{"formula": "clean ruthenium (0001) surface", "case": "reaction MoCl5 → MoCl4* + Cl* at a full inhibitor layer of acetylacetone (enol) (bound by Hacac → C5H7O2* + ½ H2; 2.5 per nm²), surface cell area 1.57 nm², p = 10 Pa", "xc": "transition-state theory on optB88-vdW//r²SCAN+rVV10", "remark": "not checked against measurements; from a constrained structure, not a true saddle; its electronic state is in doubt; the adsorbed precursor is ionized, so this holds only at about one per cell; the inhibitors move aside, over an unknown barrier; the rate leaves out the wait in a deeper state, so may be far too fast; the top may be a constrained point on the way into the layer; with estimated vibrations", "Arrhenius activation energy of the reaction from the adsorbed state at 400 °C [eV]": 0.78, "log10 of the forward rate constant from the adsorbed state (s⁻¹) at 400 °C": 6.6}
{"formula": "clean copper (111) surface", "case": "reaction Ru(EtCp)2 → C14H17Ru* + H* (by C-H scission; Ru(EtCp)2 = bis(ethylcyclopentadienyl)ruthenium) at a full inhibitor layer of 1-hexyne (bound by BuCCH → C6H9* + ½ H2; 6.1 per nm²), surface cell area 1.48 nm², p = 10 Pa", "xc": "transition-state theory on optB88-vdW//r²SCAN+rVV10", "remark": "not checked against measurements; a surface atom is drawn up, over an unknown barrier; from a constrained structure, not a true saddle; with estimated vibrations", "Arrhenius activation energy of the reaction from the adsorbed state at 250 °C [eV]": 4.23, "log10 of the forward rate constant from the adsorbed state (s⁻¹) at 250 °C": -26.9, "log10 of the reaction probability at 250 °C": -40.8}
{"formula": "OH-terminated amorphous SiO₂ (4.1 OH nm⁻²)", "case": "reaction O-H* + BuCN → O-(BuCN·H)* (BuCN = pentanenitrile), surface cell area 1.45 nm², p = 10 Pa", "xc": "transition-state theory on rev-vdW-DF2//r²SCAN+rVV10", "remark": "this method missed its lab check on sticking probabilities; a lower path may exist; one patch of a glass that a learned potential made; the slab has a lower form", "Arrhenius activation energy of the reaction from the adsorbed state at 250 °C [eV]": 1.56, "log10 of the forward rate constant from the adsorbed state (s⁻¹) at 250 °C": -2.3, "log10 k_r (reverse reaction, k_r in s⁻¹) at 250 °C": 6.4, "log10(r_fwd / s⁻¹) per site at 250 °C, reverse reaction neglected": -5.6}
{"formula": "NH₂/NH-terminated amorphous Si₃N₄ (4.3 NH₂/nm², 4.3 NH/nm²)", "case": "reaction PH2(tBu) → C4H10P* + H* (by P-H scission, with the H going to the surface's N, opening one of the surface's Si-N bonds; PH2(tBu) = (tert-butyl)phosphine), surface cell area 1.16 nm², p = 10 Pa", "xc": "transition-state theory on ωB97M-V//r²SCAN+rVV10", "remark": "r2SCAN+rVV10 missed its lab check on sticking probabilities; its edge-sharing tetrahedra may be unusually reactive; one patch of a glass that a learned potential made; the slab has a lower form", "Arrhenius activation energy of the reaction from the adsorbed state at 250 °C [eV]": 1.95, "log10 of the forward rate constant from the adsorbed state (s⁻¹) at 250 °C": -7.4, "log10 k_r (reverse reaction, k_r in s⁻¹) at 250 °C": 3.5, "log10(r_fwd / s⁻¹) per site at 250 °C, reverse reaction neglected": -14.8}